r2SCAN+rVV10 gives a rhombohedral Ni2PtSi3(11-20) slab [R3m] (film 5.6 angstroms in thickness) (remark: doubtful: it includes the strain energy of another functional's geometry) a surface energy of 1.85 J/m2.